Relaxed structures from a DFT study of Ge on Si's site at the Si core of the Frank partial of vacancy type in SiC (P63mc)

They can include metastable forms and reference structures, such as a clean host or a free molecule. Learned potentials proposed many of the starting structures, and made any amorphous part.

The defect in the dipole's cell (C360GeSi359, charge -2), relaxed in r2SCAN:
720
Lattice="15.9459 -19.0004 0.0069 16.0182 19.0004 0.1043 0 0 12.3107" pbc="T T T"
C 14.195 -6.485 0.045
Si 24.798 -8.038 0.066
C 19.479 -6.549 0.062
Si 15.982 -5.927 0.059
Si 21.235 -5.864 0.066
C 16.028 -4.058 0.087
C 21.248 -4.005 0.078
C 10.707 -3.706 0.06
Si 17.795 -3.434 0.088
Si 12.548 -3.335 0.09
C 17.866 -1.565 0.111
Si 16.131 -0.933 0.129
Si 21.344 -0.899 0.097
C 16.111 0.931 0.149
C 21.242 0.92 0.144
Si 19.529 1.544 0.133
C 8.986 2.864 0.114
C 14.289 3.411 0.142
C 19.489 3.42 0.114
Si 10.732 3.746 0.143
Si 21.259 3.968 0.105
Si 16.033 4.055 0.126
C 10.688 5.605 0.108
Si 7.118 5.746 0.064
C 21.279 5.843 0.091
C 16.01 5.93 0.106
Si 12.459 6.376 0.108
Si 17.775 6.566 0.098
C 7.128 7.652 0.063
C 12.469 8.253 0.091
C 17.769 8.462 0.084
Si 10.661 8.683 0.084
Si 15.994 9.077 0.085
C 10.664 10.563 0.068
C 12.687 -1.509 0.166
Si 10.978 -0.869 0.221
Si 14.383 1.55 0.179
C 11.037 0.919 0.277
Si 9.219 1.023 0.388
Si 6.352 0.229 1.224
C 7.997 -3.318 1.407
Si 4.455 -2.307 1.425
C 4.492 -0.358 1.354
Si 0.788 0.323 1.448
C 16.787 -16.752 1.486
C 18.621 -14.2 1.525
C 13.244 -14.027 1.518
Si 15.036 -13.484 1.524
Si 20.407 -13.519 1.549
C 15.048 -11.565 1.547
C 9.734 -11.094 1.527
Si 13.289 -10.818 1.542
C 7.945 -8.387 1.506
Si 11.514 -8.146 1.541
C 6.164 -5.676 1.48
Si 7.969 -5.226 1.465
C 2.628 -2.903 1.457
C 6.348 2.285 1.48
Si 2.663 2.877 1.478
C 20.403 -11.589 1.574
Si 18.609 -10.996 1.562
C 18.598 -9.097 1.578
C 13.268 -8.925 1.556
C 23.925 -8.749 1.602
Si 16.83 -8.455 1.574
Si 22.118 -8.305 1.594
C 16.843 -6.567 1.595
C 22.116 -6.441 1.604
C 11.519 -6.262 1.555
Si 18.61 -5.934 1.603
Si 13.339 -5.83 1.586
Si 23.863 -5.707 1.605
C 18.644 -4.065 1.623
C 13.396 -3.981 1.625
C 23.838 -3.892 1.608
Si 15.182 -3.416 1.631
Si 20.398 -3.4 1.622
Si 9.815 -3.011 1.603
Si 25.504 -3.005 1.606
C 29.112 -2.934 1.596
C 20.484 -1.546 1.64
Ge 24.266 -1.084 1.599
C 30.903 -0.305 1.577
C 25.326 0.543 1.557
Si 27.209 0.549 1.582
C 27.387 2.541 1.602
Si 29.194 3.034 1.603
Si 8.036 3.307 1.628
C 22.1 3.353 1.643
Si 23.886 3.79 1.609
C 8.029 5.217 1.615
C 23.938 5.649 1.614
C 18.641 5.93 1.638
Si 25.758 6.002 1.621
Si 9.778 6.098 1.64
Si 15.128 6.535 1.643
Si 20.422 6.496 1.63
C 9.798 7.981 1.625
Si 7.983 8.375 1.605
C 15.123 8.423 1.627
C 20.419 8.386 1.619
Si 23.995 8.718 1.618
Si 13.33 8.943 1.627
Si 18.658 9.072 1.62
C 13.319 10.842 1.611
C 18.642 10.974 1.607
Si 11.51 11.303 1.607
Si 22.203 11.411 1.605
Si 16.859 11.632 1.607
C 11.495 13.216 1.6
C 16.841 13.555 1.594
Si 13.215 14.093 1.597
Si 18.638 14.172 1.584
Si 14.971 16.758 1.579
C 15.272 -1.553 1.669
Si 13.548 -0.914 1.701
Si 18.731 -0.933 1.651
C 13.559 0.927 1.729
C 18.673 0.928 1.671
Si 22.204 1.482 1.692
Si 16.95 1.561 1.682
C 11.676 3.322 1.693
C 16.891 3.439 1.665
Si 13.409 3.99 1.678
Si 18.646 4.049 1.653
C 13.371 5.841 1.65
C 9.947 -1.179 1.79
Si 11.823 1.507 1.79
C 8.76 -0.07 2.037
C 7.28 -0.562 2.608
Si 7.178 -2.512 2.901
Si 3.564 0.304 2.928
C 14.05 -16.688 3.033
Si 15.874 -16.098 3.032
Si 8.847 -7.851 3.045
C 8.832 -5.949 3.022
Si 5.312 -4.95 3.012
C 5.345 -3.004 2.974
C 1.722 -0.325 2.974
C 3.588 2.237 3.007
Si 5.403 2.907 3.029
C 15.919 -14.17 3.058
Si 17.714 -13.556 3.068
Si 12.386 -13.293 3.06
C 17.72 -11.636 3.095
C 12.39 -11.376 3.077
Si 15.944 -10.967 3.09
Si 21.265 -10.885 3.121
Si 10.638 -10.569 3.069
C 15.937 -9.071 3.108
C 21.252 -8.999 3.128
C 10.602 -8.674 3.075
Si 14.179 -8.363 3.101
Si 19.473 -8.434 3.123
Si 24.798 -8.038 3.144
C 14.195 -6.485 3.122
C 19.479 -6.549 3.14
C 24.8 -6.171 3.144
Si 15.982 -5.927 3.137
Si 21.235 -5.864 3.145
Si 10.66 -5.571 3.094
Si 26.521 -5.262 3.149
C 10.707 -3.706 3.138
C 26.495 -3.338 3.149
Si 28.161 -2.322 3.134
C 28.085 -0.266 3.122
Si 29.963 0.355 3.121
Si 24.462 1.282 3.084
C 24.715 3.118 3.146
Si 26.546 3.328 3.146
C 5.384 4.87 3.08
Si 7.118 5.746 3.142
C 7.128 7.652 3.141
C 10.664 10.563 3.147
C 21.304 10.844 3.145
C 15.974 10.981 3.149
Si 14.174 11.554 3.148
Si 19.539 11.583 3.143
C 14.147 13.494 3.137
C 19.528 13.505 3.126
Si 15.927 14.188 3.131
C 15.905 16.117 3.118
Si 17.726 16.75 3.1
C 16.028 -4.058 3.165
C 21.248 -4.006 3.158
Si 17.795 -3.434 3.166
Si 12.548 -3.335 3.168
Si 22.986 -3.314 3.158
C 17.866 -1.564 3.189
C 12.687 -1.509 3.243
C 23.124 -1.439 3.192
Si 16.131 -0.933 3.206
Si 21.343 -0.899 3.184
C 16.111 0.931 3.226
C 21.242 0.92 3.221
Si 19.529 1.544 3.21
C 8.986 2.864 3.192
C 14.289 3.411 3.22
C 19.489 3.42 3.192
Si 10.732 3.746 3.221
Si 21.259 3.968 3.182
Si 16.033 4.055 3.203
C 26.612 5.259 3.159
C 10.688 5.605 3.186
C 21.279 5.843 3.169
C 16.01 5.93 3.184
Si 23.079 6.32 3.156
Si 12.459 6.376 3.186
Si 17.775 6.566 3.175
C 23.078 8.203 3.156
C 12.469 8.254 3.169
C 17.769 8.462 3.161
Si 10.661 8.683 3.162
Si 21.323 8.948 3.156
Si 15.994 9.077 3.163
Si 10.978 -0.869 3.298
Si 14.383 1.55 3.256
C 11.037 0.919 3.355
Si 9.219 1.023 3.466
Si 6.352 0.229 4.302
C 4.492 -0.358 4.431
Si 7.969 -5.226 4.542
C 7.997 -3.318 4.484
C 2.628 -2.903 4.535
Si 4.455 -2.307 4.503
Si 0.788 0.323 4.526
C 16.787 -16.752 4.564
C 18.621 -14.2 4.603
C 13.24 -14.032 4.595
Si 15.033 -13.487 4.602
Si 20.407 -13.519 4.627
C 15.046 -11.567 4.624
C 9.734 -11.095 4.605
Si 18.609 -10.996 4.64
Si 13.288 -10.819 4.62
C 13.267 -8.926 4.634
C 7.945 -8.387 4.584
Si 11.514 -8.146 4.619
C 11.519 -6.263 4.633
C 6.164 -5.676 4.558
C 25.288 0.465 4.633
C 6.348 2.284 4.558
Si 2.663 2.877 4.556
C 20.403 -11.589 4.652
C 18.599 -9.097 4.656
C 23.925 -8.749 4.68
Si 16.83 -8.455 4.652
Si 22.119 -8.305 4.672
C 16.843 -6.567 4.673
C 22.117 -6.441 4.682
Si 18.61 -5.934 4.681
Si 13.339 -5.83 4.663
Si 23.866 -5.709 4.685
C 18.643 -4.065 4.701
C 13.396 -3.981 4.703
C 23.844 -3.897 4.69
Si 15.182 -3.415 4.709
Si 20.396 -3.399 4.7
Si 9.815 -3.011 4.68
Si 25.484 -2.956 4.686
C 29.112 -2.933 4.674
C 15.272 -1.553 4.746
C 20.478 -1.546 4.721
Si 24.213 -1.069 4.687
Si 18.727 -0.932 4.73
C 30.903 -0.305 4.655
Si 27.186 0.529 4.659
C 18.672 0.928 4.749
C 27.376 2.526 4.68
Si 29.187 3.026 4.681
Si 8.036 3.307 4.705
C 16.891 3.44 4.743
C 22.099 3.352 4.722
Si 23.885 3.79 4.689
Si 18.646 4.049 4.73
C 8.029 5.217 4.692
C 23.937 5.648 4.694
C 13.371 5.841 4.728
C 18.641 5.93 4.715
Si 25.757 6.001 4.699
Si 9.778 6.098 4.718
Si 15.128 6.535 4.721
Si 20.422 6.496 4.707
C 9.798 7.981 4.703
Si 7.983 8.375 4.682
C 15.123 8.422 4.705
C 20.419 8.386 4.696
Si 23.995 8.718 4.696
Si 13.331 8.943 4.705
Si 18.658 9.072 4.697
C 13.319 10.841 4.689
C 18.642 10.974 4.685
Si 11.51 11.302 4.686
Si 22.203 11.411 4.682
Si 16.859 11.632 4.685
C 11.496 13.214 4.68
C 16.841 13.555 4.671
Si 13.216 14.093 4.675
Si 18.638 14.172 4.662
Si 14.971 16.757 4.657
Si 13.548 -0.914 4.779
C 13.559 0.927 4.807
Si 22.193 1.482 4.772
Si 16.95 1.561 4.76
C 11.676 3.322 4.77
Si 13.409 3.99 4.756
C 9.946 -1.179 4.867
Si 11.823 1.507 4.867
C 8.76 -0.07 5.115
C 7.28 -0.562 5.686
Si 7.179 -2.512 5.979
Si 3.564 0.304 6.006
C 14.047 -16.69 6.111
Si 15.872 -16.099 6.109
C 15.918 -14.171 6.136
Si 17.713 -13.556 6.146
Si 12.384 -13.296 6.138
Si 10.638 -10.57 6.146
Si 8.847 -7.851 6.122
C 8.832 -5.949 6.099
Si 5.312 -4.95 6.09
C 5.345 -3.004 6.051
C 1.721 -0.325 6.052
C 3.588 2.237 6.085
Si 5.403 2.907 6.106
C 17.72 -11.636 6.173
C 12.389 -11.378 6.155
Si 15.944 -10.968 6.168
Si 21.265 -10.885 6.199
C 15.937 -9.072 6.185
C 21.252 -8.999 6.205
C 10.602 -8.675 6.152
Si 14.179 -8.363 6.179
Si 19.474 -8.433 6.2
Si 24.799 -8.039 6.222
C 14.195 -6.485 6.2
C 19.48 -6.548 6.217
C 24.801 -6.173 6.223
Si 15.982 -5.927 6.214
Si 21.236 -5.862 6.222
Si 10.66 -5.571 6.171
Si 26.519 -5.255 6.224
C 16.028 -4.058 6.243
C 21.251 -4.002 6.235
C 10.707 -3.706 6.216
Si 17.794 -3.434 6.244
Si 12.547 -3.335 6.246
Si 22.991 -3.308 6.227
C 26.491 -3.331 6.221
Si 28.157 -2.322 6.212
C 23.148 -1.423 6.23
C 28.079 -0.27 6.2
Si 29.959 0.354 6.198
Si 24.451 1.263 6.159
C 24.711 3.102 6.219
Si 26.542 3.32 6.223
C 5.384 4.87 6.158
C 26.609 5.254 6.236
Si 7.118 5.746 6.219
C 21.279 5.842 6.247
Si 23.079 6.32 6.234
C 7.128 7.652 6.219
C 23.078 8.202 6.234
C 12.469 8.253 6.247
C 17.769 8.462 6.239
Si 10.661 8.683 6.24
Si 21.323 8.949 6.233
Si 15.994 9.077 6.24
C 10.664 10.562 6.224
C 21.304 10.844 6.223
C 15.974 10.981 6.227
Si 14.174 11.555 6.225
Si 19.539 11.583 6.221
C 14.148 13.494 6.215
C 19.528 13.505 6.204
Si 15.927 14.189 6.209
C 15.905 16.116 6.195
Si 17.726 16.75 6.178
C 17.864 -1.564 6.268
C 12.687 -1.509 6.321
Si 16.13 -0.933 6.285
Si 21.349 -0.9 6.258
C 16.111 0.931 6.303
C 21.239 0.919 6.299
Si 19.527 1.543 6.288
Si 14.383 1.55 6.334
C 8.986 2.864 6.269
C 14.289 3.411 6.297
C 19.488 3.42 6.269
Si 10.732 3.746 6.298
Si 21.258 3.968 6.26
Si 16.033 4.055 6.281
C 10.688 5.605 6.264
C 16.01 5.93 6.261
Si 12.459 6.375 6.264
Si 17.775 6.566 6.253
Si 10.978 -0.869 6.376
C 11.037 0.919 6.432
Si 9.219 1.023 6.543
Si 6.352 0.229 7.38
C 4.492 -0.358 7.509
C 16.786 -16.753 7.641
C 6.164 -5.676 7.636
Si 7.969 -5.226 7.62
C 7.997 -3.318 7.562
C 2.628 -2.903 7.612
Si 4.455 -2.307 7.581
Si 0.787 0.323 7.604
C 6.348 2.284 7.635
Si 2.663 2.877 7.633
C 18.62 -14.201 7.68
C 13.239 -14.033 7.673
Si 15.032 -13.487 7.679
Si 20.407 -13.519 7.704
C 15.046 -11.567 7.702
C 20.403 -11.589 7.729
C 9.733 -11.096 7.682
Si 18.609 -10.996 7.718
Si 13.287 -10.82 7.697
C 18.599 -9.097 7.733
C 13.267 -8.926 7.711
Si 16.83 -8.455 7.73
C 7.946 -8.387 7.662
Si 22.119 -8.304 7.749
Si 11.514 -8.146 7.697
C 11.519 -6.263 7.711
Si 13.339 -5.83 7.741
C 30.901 -0.306 7.732
C 25.287 0.466 7.714
Si 27.184 0.527 7.737
C 16.842 13.554 7.749
Si 18.638 14.172 7.74
Si 14.97 16.757 7.735
C 23.925 -8.75 7.758
C 16.843 -6.567 7.751
C 22.117 -6.44 7.759
Si 18.611 -5.934 7.758
Si 23.866 -5.706 7.76
C 18.644 -4.064 7.778
C 13.395 -3.981 7.781
C 23.843 -3.893 7.763
Si 15.181 -3.415 7.786
Si 20.397 -3.399 7.777
Si 9.815 -3.011 7.758
Si 25.487 -2.955 7.761
C 29.111 -2.933 7.751
C 15.271 -1.552 7.824
C 20.482 -1.545 7.795
Si 24.216 -1.069 7.754
Si 18.729 -0.932 7.806
C 18.671 0.928 7.826
Si 22.191 1.481 7.849
Si 16.949 1.561 7.837
C 27.375 2.525 7.758
Si 29.186 3.025 7.759
Si 8.036 3.307 7.783
C 11.676 3.322 7.848
C 16.891 3.44 7.82
C 22.097 3.351 7.799
Si 23.884 3.783 7.765
Si 13.409 3.99 7.834
Si 18.645 4.049 7.808
C 8.029 5.217 7.77
C 23.936 5.644 7.769
C 13.371 5.841 7.806
C 18.641 5.93 7.793
Si 25.756 5.998 7.777
Si 9.778 6.098 7.795
Si 15.128 6.535 7.798
Si 20.422 6.496 7.785
C 9.798 7.98 7.78
Si 7.983 8.375 7.76
C 15.123 8.423 7.782
C 20.418 8.386 7.774
Si 23.995 8.718 7.773
Si 13.33 8.943 7.782
Si 18.658 9.072 7.775
C 13.319 10.842 7.767
C 18.642 10.974 7.762
Si 11.51 11.304 7.762
Si 22.203 11.411 7.76
Si 16.859 11.632 7.762
C 11.495 13.217 7.755
Si 13.215 14.094 7.752
C 9.947 -1.179 7.945
Si 13.547 -0.914 7.857
C 13.559 0.928 7.885
Si 11.823 1.507 7.945
C 8.76 -0.07 8.193
C 7.28 -0.562 8.764
C 5.345 -3.004 9.129
Si 7.178 -2.512 9.057
C 1.721 -0.325 9.129
Si 3.564 0.304 9.083
C 14.047 -16.69 9.189
Si 15.872 -16.099 9.187
C 15.918 -14.171 9.213
Si 17.713 -13.556 9.223
Si 12.384 -13.296 9.216
C 12.389 -11.378 9.233
Si 15.944 -10.968 9.245
Si 10.638 -10.57 9.224
C 10.602 -8.675 9.23
Si 8.847 -7.851 9.2
C 8.832 -5.949 9.177
Si 10.66 -5.571 9.249
Si 5.312 -4.95 9.168
Si 24.45 1.263 9.242
C 3.588 2.237 9.162
Si 5.403 2.907 9.184
C 5.384 4.87 9.235
C 17.72 -11.636 9.25
Si 21.265 -10.885 9.276
C 15.937 -9.072 9.262
C 21.252 -8.999 9.282
Si 14.179 -8.363 9.256
Si 19.474 -8.433 9.278
Si 24.799 -8.039 9.298
C 14.195 -6.485 9.277
C 19.48 -6.548 9.295
C 24.801 -6.173 9.298
Si 15.982 -5.927 9.292
Si 21.236 -5.862 9.299
Si 26.519 -5.255 9.299
C 16.028 -4.058 9.32
C 21.251 -4.002 9.312
C 10.707 -3.706 9.294
Si 17.794 -3.434 9.321
Si 12.547 -3.335 9.324
Si 22.991 -3.308 9.3
C 26.491 -3.331 9.299
Si 28.157 -2.322 9.29
C 17.864 -1.564 9.344
C 23.148 -1.423 9.293
Si 21.349 -0.9 9.334
C 28.079 -0.27 9.278
Si 29.959 0.354 9.276
C 8.986 2.864 9.347
C 24.711 3.102 9.296
Si 26.542 3.32 9.301
C 19.488 3.42 9.347
Si 21.257 3.968 9.337
C 26.609 5.253 9.314
C 10.688 5.604 9.341
Si 7.118 5.746 9.297
C 21.278 5.843 9.324
C 16.01 5.93 9.339
Si 23.079 6.32 9.31
Si 12.459 6.375 9.341
Si 17.775 6.566 9.331
C 7.128 7.652 9.296
C 23.078 8.202 9.311
C 12.469 8.253 9.324
C 17.769 8.462 9.317
Si 10.661 8.683 9.317
Si 21.323 8.948 9.311
Si 15.994 9.077 9.318
C 10.664 10.562 9.301
C 21.304 10.844 9.301
C 15.974 10.981 9.304
Si 14.174 11.555 9.303
Si 19.539 11.583 9.298
C 14.148 13.494 9.292
C 19.528 13.505 9.282
Si 15.927 14.189 9.286
C 15.905 16.116 9.273
Si 17.726 16.75 9.255
C 12.687 -1.509 9.399
Si 16.13 -0.933 9.362
C 16.11 0.931 9.381
C 21.238 0.919 9.376
Si 19.526 1.543 9.366
Si 14.383 1.55 9.411
C 14.289 3.411 9.375
Si 10.732 3.746 9.376
Si 16.033 4.055 9.359
Si 10.978 -0.869 9.454
C 11.037 0.919 9.51
Si 9.219 1.023 9.621
Si 6.352 0.229 10.457
C 7.997 -3.318 10.64
C 4.492 -0.358 10.587
C 16.787 -16.752 10.719
C 7.945 -8.387 10.739
C 6.164 -5.676 10.713
Si 7.969 -5.226 10.698
C 2.628 -2.903 10.69
Si 4.455 -2.307 10.658
Si 0.788 0.323 10.681
C 6.348 2.284 10.713
Si 2.663 2.877 10.711
C 18.621 -14.2 10.758
C 13.24 -14.032 10.751
Si 15.033 -13.487 10.757
Si 20.407 -13.519 10.782
C 15.046 -11.566 10.78
C 20.403 -11.589 10.806
C 9.734 -11.095 10.76
Si 18.609 -10.995 10.795
Si 13.288 -10.819 10.775
C 18.599 -9.097 10.811
C 13.267 -8.926 10.788
C 23.925 -8.749 10.835
Si 16.83 -8.455 10.807
Si 22.119 -8.305 10.826
Si 11.514 -8.146 10.774
C 16.843 -6.567 10.828
C 22.117 -6.441 10.836
C 11.519 -6.262 10.788
Si 18.61 -5.934 10.836
Si 13.339 -5.83 10.818
Si 23.866 -5.709 10.835
C 23.844 -3.897 10.836
Si 9.815 -3.011 10.836
Si 25.484 -2.956 10.837
C 29.112 -2.933 10.828
Si 24.212 -1.068 10.82
C 30.903 -0.305 10.809
C 25.289 0.466 10.793
Si 27.186 0.529 10.816
C 27.376 2.526 10.836
Si 29.187 3.026 10.836
Si 23.885 3.789 10.84
C 8.029 5.217 10.848
C 23.936 5.648 10.846
Si 7.983 8.375 10.837
C 13.319 10.841 10.844
C 18.642 10.974 10.84
Si 11.51 11.302 10.838
Si 22.203 11.411 10.838
Si 16.859 11.632 10.84
C 11.496 13.214 10.83
C 16.841 13.554 10.827
Si 13.216 14.093 10.829
Si 18.638 14.172 10.817
Si 14.971 16.757 10.812
C 18.643 -4.065 10.855
C 13.396 -3.981 10.858
Si 15.182 -3.415 10.864
Si 20.396 -3.399 10.854
C 15.272 -1.553 10.902
C 20.478 -1.546 10.87
Si 13.548 -0.914 10.934
Si 18.727 -0.932 10.882
C 18.672 0.928 10.905
Si 22.194 1.482 10.923
Si 16.949 1.561 10.916
Si 8.036 3.307 10.861
C 11.676 3.322 10.926
C 16.891 3.44 10.898
C 22.098 3.352 10.876
Si 13.409 3.99 10.911
Si 18.646 4.049 10.886
C 13.371 5.841 10.883
C 18.641 5.93 10.871
Si 25.756 6.001 10.854
Si 9.778 6.098 10.873
Si 15.128 6.535 10.876
Si 20.422 6.496 10.863
C 9.798 7.981 10.858
C 15.123 8.422 10.86
C 20.419 8.386 10.852
Si 23.995 8.718 10.85
Si 13.331 8.942 10.86
Si 18.658 9.072 10.853
C 9.946 -1.179 11.023
C 13.559 0.928 10.963
Si 11.823 1.507 11.023
C 8.76 -0.07 11.27
C 7.28 -0.562 11.841
Si 7.179 -2.512 12.134
Si 5.312 -4.95 12.245
C 5.345 -3.004 12.207
C 1.722 -0.325 12.207
Si 3.564 0.304 12.161
C 3.588 2.237 12.24
C 14.05 -16.688 12.266
Si 15.874 -16.098 12.264
C 15.919 -14.17 12.291
Si 17.714 -13.556 12.301
Si 12.386 -13.293 12.293
C 17.72 -11.636 12.328
C 12.39 -11.376 12.31
Si 15.944 -10.967 12.323
Si 10.638 -10.569 12.301
C 15.937 -9.071 12.34
C 10.602 -8.674 12.307
Si 14.179 -8.363 12.333
Si 8.847 -7.851 12.278
C 8.832 -5.949 12.254
Si 10.66 -5.571 12.327
C 23.124 -1.438 12.332
Si 24.463 1.281 12.318
Si 5.403 2.907 12.261
C 5.384 4.87 12.313
Si 17.726 16.75 12.333
Si 21.265 -10.885 12.354
C 21.252 -8.999 12.36
Si 19.473 -8.434 12.355
C 24.8 -6.171 12.376
Si 26.521 -5.262 12.374
Si 22.986 -3.314 12.37
C 26.495 -3.338 12.371
Si 28.161 -2.322 12.367
C 28.085 -0.266 12.355
Si 29.963 0.355 12.353
C 24.715 3.118 12.37
Si 26.546 3.328 12.377
C 26.612 5.259 12.392
Si 23.079 6.32 12.388
C 23.078 8.203 12.389
Si 21.323 8.948 12.388
C 21.304 10.844 12.378
C 15.974 10.981 12.382
Si 14.174 11.554 12.381
Si 19.539 11.583 12.376
C 14.147 13.494 12.37
C 19.528 13.505 12.359
Si 15.927 14.188 12.364
C 15.905 16.116 12.35
